{"compound": "baddeleyite (ZrO2)", "system": "C_O–C_O complex, charge state +2, at the O site coordinated by 3 Zr at 2.05–2.16 Å", "method": "r2SCAN meta-GGA", "remark": "such values missed their lab check", "oxygen 1s initial-state chemical shift in binding energy, referenced to the perfect lattice, for the atom with the 2nd highest value among 3 distinct kinds lying 3.2 Å from the centre of the defect [eV]": 0.54, "O 1s binding energy shift from the defect-free crystal in the initial-state approximation, for one atom 3.2 Å from the defect centre (highest value of 3 site types at this distance) [eV]": 0.76, "O 1s XPS binding energy shift from the pristine host (initial-state approximation, one atom 3.6 Å away from the defect center) [eV]": 0.48, "O 1s XPS binding energy shift from the pristine host (initial-state approximation, one atom 3.9 Å away from the defect center) [eV]": 0.73, "O 1s XPS binding energy shift from the pristine host (initial-state approximation, one atom 4.0 Å away from the defect center) [eV]": 0.58}
{"compound": "cubic In2O3", "system": "F_O–Mg_In complex, charge state 0, at the In site with 6 O neighbors at 2.18 Å", "method": "r2SCAN meta-GGA", "remark": "such values missed their lab check", "O 1s XPS binding energy shift from the pristine host (initial-state approximation, one atom 3.5 Å away from the defect center) [eV]": 0.10, "O 1s XPS binding energy shift from the pristine host (initial-state approximation, one atom 3.6 Å away from the defect center) [eV]": 0.31}
{"compound": "HfZrO4", "space_group": "Pc, #7", "system": "point defect N_O, polar o-phase, (001) planes stacked Hf/Zr/Hf/Zr, q = +1, O site with 2 × d(Hf–O) of 2.04–2.13 Å and 1 × d(Zr–O) of 2.17 Å", "method": "r2SCAN meta-GGA", "remark": "such values missed their lab check", "O 1s BE shift vs. defect-free bulk in the initial-state approximation (single atom 3.1 Å from the defect centre, higher-valued of 2 environments at this distance) [eV]": 0.14, "O 1s XPS binding energy shift from the pristine host (initial-state approximation, one atom 3.2 Å away from the defect center) [eV]": 0.20, "O 1s XPS binding energy shift from the pristine host (initial-state approximation, one atom 3.3 Å away from the defect center) [eV]": 0.31, "O 1s XPS binding energy shift from the pristine host (initial-state approximation, one atom 3.7 Å away from the defect center) [eV]": 0.23, "initial-state O 1s BE shift vs. the perfect crystal (avg. of 2 atoms, 4.0 Å from defect center) [eV]": 0.29, "O 1s XPS binding energy shift from the pristine host (initial-state approximation, one atom 4.3 Å away from the defect center) [eV]": 0.29}
{"compound": "alpha-quartz SiO2", "system": "S_O–Zr_Si complex, in the q = 0 charge state", "method": "r2SCAN meta-GGA", "remark": "such values missed their lab check", "initial-state O 1s BE shift vs. the perfect crystal (avg. of 2 atoms, 2.4 Å from defect center) [eV]": -0.38, "O 1s XPS binding energy shift from the pristine host (initial-state approximation, one atom 2.7 Å away from the defect center) [eV]": -0.28, "Si 2p XPS binding energy shift from the pristine host (initial-state approximation, one atom 2.7 Å away from the defect center) [eV]": -0.17, "initial-state O 1s BE shift vs. the perfect crystal (avg. of 2 atoms, 3.3 Å from defect center) [eV]": -0.03, "Si 2p XPS binding energy shift from the pristine host (initial-state approximation, one atom 3.3 Å away from the defect center) [eV]": -0.25, "Si 2p XPS binding energy shift from the pristine host (initial-state approximation, one atom 3.5 Å away from the defect center) [eV]": -0.23}
{"compound": "monoclinic HfO2", "space_group": "P21/c", "system": "La on Hf's site next to a vacancy of O, charge +1, on the O site with 3 Hf at 2.04 to 2.14 Å", "method": "r2SCAN meta-GGA", "remark": "such values missed their lab check", "O 1s binding energy shift from the defect-free crystal in the initial-state approximation, for one atom 3.0 Å from the defect centre (highest value of 3 site types at this distance) [eV]": 0.84, "initial-state O 1s core-level shift (CLS, binding-energy scale) from the perfect lattice for one atom in the shell 3.2 Å from the defect center, ranked 3rd of the shell's 3 site classes by decreasing value [eV]": -0.12, "oxygen 1s initial-state chemical shift in binding energy, referenced to the perfect lattice, for the atom with the 2nd highest value among 3 distinct kinds lying 3.2 Å from the centre of the defect [eV]": -0.05, "O 1s binding energy shift from the defect-free crystal in the initial-state approximation, for one atom 3.2 Å from the defect centre (highest value of 3 site types at this distance) [eV]": 0.28, "O 1s XPS binding energy shift from the pristine host (initial-state approximation, one atom 3.9 Å away from the defect center) [eV]": 0.28, "O 1s XPS binding energy shift from the pristine host (initial-state approximation, one atom 4.5 Å away from the defect center) [eV]": 0.49}
{"compound": "InGaZnO4", "space_group": "P2/m", "system": "Li on Zn's site next to Sn on In's site, Ga and Zn ordered in rows, charge 0, on the In site with 6 O at 2.17 to 2.23 Å", "method": "r2SCAN meta-GGA", "remark": "such values missed their lab check", "O 1s XPS binding energy shift from the pristine host (initial-state approximation, one atom 1.0 Å away from the defect center) [eV]": -0.03, "O 1s XPS binding energy shift from the pristine host (initial-state approximation, one atom 2.1 Å away from the defect center) [eV]": -0.56, "initial-state O 1s ΔBE referenced to the defect-free host (1 atom, distance to defect center 2.5 Å, algebraic minimum over 2 nonequivalent sites at that distance) [eV]": 0.33, "O 1s BE shift vs. defect-free bulk in the initial-state approximation (single atom 2.5 Å from the defect centre, higher-valued of 2 environments at this distance) [eV]": 0.40, "O 1s XPS binding energy shift from the pristine host (initial-state approximation, one atom 3.0 Å away from the defect center) [eV]": 0.35, "oxygen 1s initial-state chemical shift in binding energy, referenced to the perfect lattice and averaged over the 2 atoms in the lower-valued of 2 distinct sets lying 3.1 Å from the centre of the defect [eV]": -0.56}
{"compound": "sapphire (Al2O3)", "system": "point defect C_i, in the q = +2 charge state", "method": "r2SCAN meta-GGA", "remark": "such values missed their lab check; metastable, as the same atoms form a lower defect", "O 1s XPS binding energy shift from the pristine host (initial-state approximation, one atom 1.4 Å away from the defect center) [eV]": 2.60, "initial-state O 1s BE shift vs. the perfect crystal (avg. of 2 atoms, 1.5 Å from defect center) [eV]": 2.92, "initial-state O 1s BE shift vs. the perfect crystal (avg. of 2 atoms, 2.5 Å from defect center) [eV]": 0.46, "O 1s XPS binding energy shift from the pristine host (initial-state approximation, one atom 2.7 Å away from the defect center) [eV]": 0.69, "O 1s XPS binding energy shift from the pristine host (initial-state approximation, one atom 2.8 Å away from the defect center) [eV]": 0.73, "O 1s XPS binding energy shift from the pristine host (initial-state approximation, one atom 2.9 Å away from the defect center) [eV]": 0.86}
{"compound": "β-Ga2O3", "space_group": "C2/m, #12", "system": "point defect C_i, in the q = +4 charge state", "method": "r2SCAN meta-GGA", "remark": "such values missed their lab check", "oxygen 1s initial-state chemical shift in binding energy, referenced to the perfect lattice and averaged over the 2 atoms in the lower-valued of 2 distinct sets lying 1.3 Å from the centre of the defect [eV]": 3.54, "O 1s BE shift vs. defect-free bulk in the initial-state approximation (single atom 1.3 Å from the defect centre, higher-valued of 2 environments at this distance) [eV]": 3.81, "O 1s XPS binding energy shift from the pristine host (initial-state approximation, one atom 2.5 Å away from the defect center) [eV]": 1.73, "O 1s XPS binding energy shift from the pristine host (initial-state approximation, one atom 2.9 Å away from the defect center) [eV]": 1.55, "initial-state O 1s BE shift vs. the perfect crystal (avg. of 2 atoms, 3.0 Å from defect center) [eV]": 1.44, "initial-state O 1s ΔBE referenced to the defect-free host (1 atom, distance to defect center 3.4 Å, algebraic minimum over 2 nonequivalent sites at that distance) [eV]": 1.17}